formula & space group & observed & functional & remark & net magnetic moment μ [μB per atom] \\
\hline
Ca2EuWO6 & R3 & - & r2SCAN meta-GGA & - & 0.70 \\
tetragonal Tl$_2$SnTe$_5$ & I4/mcm, No. 140 & - & r2SCAN+rVV10 & - & 0.00 \\
RaNbO3 & Pm-3m & - & r2SCAN meta-GGA & - & 0.00 \\
Ga6Cu2Nd & P4/mmm & - & r2SCAN meta-GGA & 4f moments left out & 0.00 \\
Fe2O & Pn-3m & - & GGA-PBE & - & 1.99 \\
cubic Mg$_2$IrH$_6$ & Fm$\bar{3}$m, No. 225 & - & r2SCAN meta-GGA & - & 0.00 \\
hexagonal Hf$_2$Ti$_3$S$_2$ & P6$_3$/mmc, No. 194 & - & r2SCAN meta-GGA & - & 0.00 \\
tetragonal BaBOF$_3$ & P4$_1$2$_1$2, No. 92 & - & r2SCAN meta-GGA & - & 0.00 \\
monoclinic K$_2$AgF$_6$ & C2/m, No. 12 & - & r2SCAN meta-GGA & - & 0.00 \\
hexagonal LuAuAl & P$\bar{6}$2m, No. 189 & - & GGA-PBEsol & - & 0.00 \\
rhombohedral Sb$_8$Te$_9$ & R$\bar{3}$m, No. 166 & - & r2SCAN+rVV10 & - & 0.00 \\
cubic CaMgAgAu & F$\bar{4}$3m, No. 216 & - & r2SCAN meta-GGA & - & 0.00 \\
chalcopyrite CuInS2 & I-42d & - & r2SCANh & - & 0.00 \\
NaMn2SbSe & I4mm & - & r2SCAN meta-GGA & - & 0.00 \\
tetragonal Ge & I4/mcm, No. 140 & - & GGA-PBE & - & 0.00 \\
orthorhombic NdCoO$_3$ & - & - & GGA-PBE & 4f moments left out & 0.00 \\
orthorhombic Cs$_4$Mn$_3$Br$_{12}$ & Cmmm, No. 65 & - & r2SCAN+U & - & 0.00 \\
monoclinic RbBe$_2$CN$_3$ & C2, No. 5 & - & r2SCAN+rVV10 & - & 0.00 \\
ReB2-type MnB2 & P63/mmc & MnB2 (P6/mmm): saturation moment per atom 0.19 μB (per Mn atom, corrected for Mn3B4 impurity) & GGA-PBEsol & - & 0.00 \\
triclinic K$_{10}$Cu$_3$O$_7$ & P1, No. 1 & - & r2SCAN meta-GGA & - & 0.05 \\
monoclinic PdTeS & Pc, No. 7 & - & r2SCAN+rVV10 & - & 0.00 \\
orthorhombic C$_3$O$_2$ & Cmc2$_1$, No. 36 & - & r2SCAN+rVV10 & - & 0.00 \\
rhombohedral La$_8$Te$_3$I$_8$ & R$\bar{3}$m, No. 166 & - & r2SCAN meta-GGA & - & 0.00 \\
BaSr3Nb2Mo2O12 & P4/n & - & r2SCAN meta-GGA & - & 0.00 \\
orthorhombic CaFeVO$_4$ & Pnma, No. 62 & - & r2SCAN+U & - & 0.43 \\
trigonal LaLuIrO$_6$ & P312, No. 149 & - & r2SCAN meta-GGA & - & 0.00 \\
trigonal Ac$_3$Bi$_2$Sb & P$\bar{3}$m1, No. 164 & - & r2SCAN meta-GGA & - & 0.00 \\
ZrP2 & Pnma & - & DFT-LDA & - & 0.00 \\
trigonal Hf$_3$TeS$_5$ & P3m1, No. 156 & - & r2SCAN meta-GGA & - & 0.00 \\
Li2SiSe3 & Cmc21 & - & r2SCAN+rVV10 & - & 0.00 \\
Cs2NbSn5 & Cmcm & - & r2SCAN meta-GGA & - & 0.00 \\
orthorhombic Zn$_2$HfSe$_4$ & Cccm, No. 66 & - & r2SCAN+rVV10 & - & 0.00 \\